According to PBE, GeSi₂ [I4₁/amd] has a volume per atom of 21.5 Å³ per atom. At the PBE level, Sc₂In₂AlGaN₆ [Cm] (superlattice period 2 + 2) (remark: doubtful) shows a harmonic average of the effective mass of holes over crystal directions of 1.905 m₀. According to LDA (VWN), a free-standing 2D crystal of MoS₂ (double layer, interlayer rotation 180°, S at the Mo top site) has a calculated smallest direct gap of 1.748 eV. At the LDA level, a free-standing 2D crystal of Sb₂SeTe₂ shows a calculated smallest direct gap of 0.941 eV. According to SevenNet-0 (machine-learned potential), Fe₂Pt₃PdNi₂ [Pmm2] has a volume per atom of 13.6 Å³ per atom. At the LDA level, antiperovskite CdCNi3 [Pm-3m] (remark: doubtful) shows a N(E) within ~0.4 eV of E_F of 0.650 states/eV per atom. At the PBE+D3(BJ) level, a sheet of AsSbSe2Te (two layers, turned 180°, Se over Te) (remark: doubtful) shows an IP of 5.23 eV. At the PBE+D3(BJ) level, a sheet of BiSbSeTe2 shows a unit-cell parameter a of 4.210 Å, a mean nearest-neighbor separation of 3.005 Å and a vertical distance between the top and bottom atoms of 7.176 Å. According to MS2, Ti₅Nb [Cm] (remark: doubtful: it includes the strain energy of another functional's geometry) has an E_f of 0.05 eV atom⁻¹. According to B3PW91, MoTeSe [R3m] has a calculated E_gap of 1.48 eV. According to HSE06, a free-standing 2D crystal of BiSbSe₃ (two monolayers stacked with a 180° twist, selenium above deeper-lying selenium) has a calculated E_gap of 0.88 eV. According to LDA, wurtzite MgSe has a conduction-band effective mass of 0.18 m₀. At the PBE level, NbMoNi₆ [P2₁/m] (superlattice period 2 + 2) shows a N(E) within ~0.4 eV of E_F of 0.783 states/eV per atom. At the r2SCAN level, a sheet of TiSSe (two layers, turned 180°, Se over S) shows a calculated E_gap of 0.00 eV. At the MACE-MPA-0 (machine-learned potential) level, Ti₄GaSn [P-3m1] (superlattice period 2 + 2) shows an E_f of -0.37 eV atom⁻¹. According to PBEsol, ordered Zn₀.₅Hg₀.₅HfO₃ [R32] (superlattice period 1 + 1) has a conduction-band effective mass of 0.42 m₀. At the PBEsol level, PdPtCd₄Zn₂ [Pmm2] (superlattice period 1 + 1) shows a N(E) within ~0.4 eV of E_F of 0.339 states/eV per atom. According to rev-vdW-DF2, a free-standing 2D crystal of CoI₂ (180°-twisted bilayer, I-on-I stacking) has a unit-cell parameter a of 3.828 Å, a mean nearest-neighbor separation of 2.647 Å, a vertical distance between the top and bottom atoms of 9.803 Å and a distance between the centres of the two layers of 6.891 Å. According to PBE, Li2CuAgF4 [P-3m1] (2 + 2 superlattice) has a N(E) within ~0.4 eV of E_F of 0.219 states/eV per atom. According to PBE, LaCeCl₆ [P-6] has a volume per atom of 27.0 Å³ per atom. At the PBEsol level, PdPtNi2Zn4 [Pmmm] (2 + 2 superlattice) shows an E_f of -0.40 eV atom⁻¹. According to PET-MAD-S 1.6 (machine-learned potential), HfMgZn₄ [F-43m] (superlattice period 1 + 1) has a volume per atom of 16.1 Å³ per atom. According to rev-vdW-DF2, a free-standing 2D crystal of MoTe₂ (two stacked monolayers, same orientation, tellurium over hollow sites) has a bilayer binding energy of 0.336 J/m2. According to PBE, ordered ScTa₀.₅Nb₀.₅O₄ [Pmmm] (superlattice period 1 + 1) has an average distance between Nb and its 6 nearest neighbours of 2.009 Å.